First-principles data

Ti2WMoSe4Te3S (Pm)
functional: PBE+D3(BJ)
remark: doubtful: the cell and its end members may not have kept one structure
energy of mixing from W3MoSe4Te3S and Ti3MoSe4Te3S in the Pm structure: 24.96 meV/atom